{"compound": "Cr2Ge3O12", "space_group": "C2/c", "system": "element: O", "method": "r2SCAN+rVV10", "Vzz(O) [10²¹ V/m²]": -12.69, "field-gradient asymmetry (Vxx − Vyy)/Vzz at the O nucleus": 0.39, "CQ(¹⁷O) [MHz]": 7.85, "highest ¹⁷O NQR frequency [MHz]": 2.29}